With HSE06@PBE, we obtain for monoclinic BiP4TaO10 in Pc a calculated minimum direct energy gap of 2.588 eV.